| formula | space group | system | method | remark | result |
|---|---|---|---|---|---|
| AgBaI3(001) surface | C2/m | d_slab = 20.3 Å | r2SCAN | - | EA 2.2 eV |
| PtVTi2N | Cmmm | - | rMS-RPBEl | - | calculated band gap Eg 0.0 eV |
| MoMn2Ga | Fm-3m | - | r2SCAN+SOC | doubtful | DOS within ~0.2 eV of EF 0.455 states/eV per atom; maximum local spin moment 3.454 μB; magnitude of the largest atomic orbital magnetic moment 0.008 μB |
| Sc4O | Cmce | - | PBEsol | without LO-TO splitting | top zone-centre optical mode 382 cm-1 |